First-principles data

1. Y on Mo's site beside a vacancy of Se in free-standing monolayer 2H-MoSe2: dielectric-dependent range-separated hybrid r2SCAN (remark: such values missed their lab check) (1+/0) donor level above the valence band 0.25 eV, (1+/0) donor level below the conduction band 2.19 eV, (+1/0) charge transition level relative to the vacuum level -5.74 eV, (0/1-) acceptor level above the valence band 1.14 eV, (0/1-) acceptor level below the conduction band 1.29 eV, (0/-1) charge transition level relative to the vacuum level -4.84 eV
2. triclinic Ge₄Se₃S (P1̄), boron incorporated on the sulfur sublattice, alloy with ordered site occupancies: DD-RSH-CAM (remark: a charge may not be stable) (3+/1+) transition level above the valence band 0.08 eV, (3+/1+) transition level below the conduction band 1.33 eV